First-principles data

HSE06+BSE run on tetragonal MnMg7O8 (P4/mmm, #123), +0.5% axial strain in the [110] direction finished: lowest direct exciton binding energy = 0.852 eV, R(589 nm) = 7.768 %, real part of the complex refractive index at 589 nm = 1.773
HSE06+BSE run on rhombohedral KHCl2 (R-3m, #166), in the KHBr2 lattice finished: lowest direct exciton binding energy = 1.702 eV, spectral position of the lowest-energy bright exciton = 4.611 eV, index of refraction at 589 nm (excitons included) = 1.599
G0W0+BSE run on RbPbCl3 (R-3) finished: lowest direct exciton binding energy = 1.231 eV, index of refraction at 589 nm (excitons included) = 1.834
HSE06+BSE run on hexagonal LaFCl2 (P63/mmc, #194), biaxially strained by -0.8% in the (0001) plane (remark: doubtful) finished: lowest direct exciton binding energy = 1.410 eV, spectral position of the lowest-energy bright exciton = 4.817 eV, index of refraction at 589 nm (excitons included) = 1.863